* Y₂ScP₃ in No. 139: r2SCAN D(EF) 0.084 per eV per atom
* CsBaHg4 in P6/mmm: r2SCAN D(EF) 0.63 per eV per atom
* La₅PTe₅ in No. 12: r2SCAN+rVV10 D(EF) 0.40 per eV per atom
* Mg₂Cu₃In in No. 194: r2SCAN D(EF) 0.26 per eV per atom
* Sr₂Ni₄Sn₃Ge in No. 115: r2SCAN D(EF) 0.56 per eV per atom
* CaNiAs in No. 194: r2SCAN D(EF) 0.63 per eV per atom
* Cu3SnSeS3 in Cm: r2SCAN D(EF) 0.50 per eV per atom
* CaIrZn in Imma: r2SCAN D(EF) 0.62 per eV per atom